PBEsol gives TiVFe₂ in P4/mmm (biaxial ε∥ = +1%, (001) plane) a strain normal to the (001) plane of -1.003 %.

PET-OMAD-S (machine-learned potential) predicts that HfZr2SnS8 in C2/m has a lowest optical phonon at the zone centre (negative if imaginary) of 44.77 cm⁻¹.

rSCAN predicts that W₂Nb in I4/mmm has a volume of 16 Å³ per atom.

LDA gives Sr3HfNb2O9 in P4/mmm a density of states within about 0.4 eV of the Fermi level of 0.166 states/eV per atom.

MACE-MPA-0+D3(BJ) (machine-learned potential) gives TlNbC₂ in P6₃mc a lowest optical phonon at the zone centre (negative if imaginary) of 20.46 cm⁻¹.

LDA predicts that LiCuInS3 in Imm2 has a volume of 18 Å³ per atom.

HSE06 gives an isolated sheet of GaBCO (keeping the AlBCO lattice) a computed band gap of 2.7 eV.

When TiB2 (P6/mmm) is measured, the bulk modulus is 244 GPa. PBE predicts that AlB2-type TiB₂ has a bulk modulus of 253 GPa.

LDA predicts that purple plague (AuAl2) in Fm-3m has a density of states within about 0.2 eV of the Fermi level of 0.299 states/eV per atom, a mean Fermi velocity of 11.07 10⁵ m/s, a shear modulus (Hill average) of 44.82 GPa, a Young's modulus (Hill average) of 120.0 GPa, an elastic constant C11 of 167.9 GPa and an elastic constant C12 of 101.9 GPa.

AM05 gives Ba2TiSnO6 in P4/mmm (+2% biaxial strain in the (001) plane) an energy relative to the unstrained cell of 9.342 meV/atom and a mean in-plane stress, positive in tension of 5.752 GPa.

PET-MAD-S 1.6 (machine-learned potential) predicts that AlInGa₂O₆ in P3̄m1 (biaxial ε∥ = -1%, (0001) plane) has an energy relative to the unstrained cell of 3.049 meV/atom and a mean in-plane stress, positive in tension of -4.690 GPa.

GFN1-xTB (tight binding) gives NbMoS₂Se₂ in P6̄m2 (biaxial ε∥ = +1.5%, (0001) plane) a volume of 18 Å³ per atom.